Calculated properties

According to DFT (PBE), LaTiY2O6 (P3m1) has a formation energy of -3.2 eV/atom.

According to r2SCAN meta-GGA, PtCu2Al3 (P4/mmm) has a volume of 14 Å³/atom.

At the DFT (PBE) level, Ho2V4Rh (Cmcm) shows a formation energy of 0.2 eV/atom.

According to DFT (PBE), SiSn (Pm) has a formation energy of 0.2 eV/atom.